ZrNbSe4 in C2/m was studied in r2SCAN+rVV10, where its wavelength of the dip in reflectivity equals 440 nm and its reflectance at the dip equals 23 %.

ordered Mg0.25Zn0.75Ag in P4/mmm was studied in r2SCAN, where its wavelength of the dip in reflectivity equals 540 nm and its reflectance at the dip equals 56 %.